First-principles data

* intermetallic Pt2Ga3 (space group P-3m1, #164), (0001) face, 5.3 Å thick: DFT-r2SCAN (remark: doubtful) density of states N(E) averaged over approximately EF ± 0.2 eV 0.263 states/eV per atom
* L12 Pt3Zn (space group Pm-3m), (111) surface, 4.5 Å film: DFT-PBEsol density of states N(E) averaged over approximately EF ± 0.2 eV 1.045 states/eV per atom